First-principles data

Within r2SCAN, TiNi₆In (space group #123) is found to have a shear modulus of 85.7 GPa, a Young's modulus of 224 GPa, a Poisson ratio of 0.31, a density of 8.92 g/cm³, a hydrostatic bulk modulus of 192 GPa and a universal anisotropy index of 0.94.
La₂CuPtO₆ (space group #12) was studied in r2SCAN, where its shear modulus equals 35.4 GPa, its Young's modulus equals 98.7 GPa, its Poisson ratio equals 0.39, its density equals 8.33 g/cm³, its hydrostatic bulk modulus equals 141 GPa and its universal anisotropy index equals 3.2.
Within r2SCAN, La2PdO5 (space group I4/m) is found to have a shear modulus of 53.5 GPa, a Young's modulus of 141 GPa, a Poisson ratio of 0.32, a density of 6.39 g/cm³, a hydrostatic bulk modulus of 125 GPa and a universal anisotropy index of 0.38.
Pb2MgTeO6 (space group Fm-3m) was studied in r2SCAN, where its shear modulus equals 71.7 GPa, its Young's modulus equals 183 GPa, its Poisson ratio equals 0.28, its density equals 8.64 g/cm³, its hydrostatic bulk modulus equals 136 GPa and its universal anisotropy index equals 0.04.
Within r2SCAN, Hf2Ni2Bi (space group P4/mbm) is found to have a shear modulus of 58.5 GPa, a Young's modulus of 154 GPa, a Poisson ratio of 0.32, a density of 13 g/cm³, a hydrostatic bulk modulus of 139 GPa and a universal anisotropy index of 0.23.
Within r2SCAN+U, NiCoP₂O₇ (space group #5) is found to have a shear modulus of 59.0 GPa, a Young's modulus of 156 GPa, a Poisson ratio of 0.32, a density of 4.12 g/cm³, a hydrostatic bulk modulus of 144 GPa and a universal anisotropy index of 1.4.
Ti₂CrRh (space group #123) was studied in r2SCAN, where its shear modulus equals 77.4 GPa, its Young's modulus equals 201 GPa, its Poisson ratio equals 0.30, its density equals 7.22 g/cm³, its hydrostatic bulk modulus equals 168 GPa and its universal anisotropy index equals 0.24.
Hf₂CN (space group #166) was studied in r2SCAN, where its shear modulus equals 199 GPa, its Young's modulus equals 477 GPa, its Poisson ratio equals 0.20, its density equals 13.2 g/cm³, its hydrostatic bulk modulus equals 264 GPa and its universal anisotropy index equals 0.03.
CaMg₆In₂ (space group #123) was studied in r2SCAN, where its shear modulus equals 13.1 GPa, its Young's modulus equals 35.5 GPa, its Poisson ratio equals 0.35, its density equals 3.08 g/cm³, its hydrostatic bulk modulus equals 39.4 GPa and its universal anisotropy index equals 11.
Sr3Te2Se (space group P-3m1) was studied in r2SCAN+rVV10, where its shear modulus equals 25.4 GPa, its Young's modulus equals 62.7 GPa, its Poisson ratio equals 0.24, its density equals 4.76 g/cm³, its hydrostatic bulk modulus equals 39.5 GPa and its universal anisotropy index equals 0.85.
LaNi5Si2 (space group Immm) was studied in r2SCAN, where its shear modulus equals 66.6 GPa, its Young's modulus equals 173 GPa, its Poisson ratio equals 0.30, its density equals 7.31 g/cm³, its hydrostatic bulk modulus equals 144 GPa and its universal anisotropy index equals 0.62.
Th2Ni7 (space group R-3m) was studied in r2SCAN, where its shear modulus equals 58.2 GPa, its Young's modulus equals 156 GPa, its Poisson ratio equals 0.34, its density equals 11.2 g/cm³, its hydrostatic bulk modulus equals 158 GPa and its universal anisotropy index equals 0.14.
Bi2ScGaO6 (space group P21/c) was studied in r2SCAN, where its shear modulus equals 74.3 GPa, its Young's modulus equals 196 GPa, its Poisson ratio equals 0.32, its density equals 8.46 g/cm³, its hydrostatic bulk modulus equals 176 GPa and its universal anisotropy index equals 0.18.
Within r2SCAN, Ba₂SrSc₂O₆ (space group #139) is found to have a shear modulus of 52.9 GPa, a Young's modulus of 136 GPa, a Poisson ratio of 0.29, a density of 5.18 g/cm³, a hydrostatic bulk modulus of 105 GPa and a universal anisotropy index of 0.61.
LaPTe (space group Pnma) was studied in r2SCAN+rVV10, where its shear modulus equals 32.4 GPa, its Young's modulus equals 81.1 GPa, its Poisson ratio equals 0.25, its density equals 5.87 g/cm³, its hydrostatic bulk modulus equals 54.3 GPa and its universal anisotropy index equals 0.58.
Within r2SCAN, HfRhCuSn (space group #216) is found to have a shear modulus of 24.7 GPa, a Young's modulus of 70.7 GPa, a Poisson ratio of 0.43, a density of 11.7 g/cm³, a hydrostatic bulk modulus of 168 GPa and a universal anisotropy index of 49.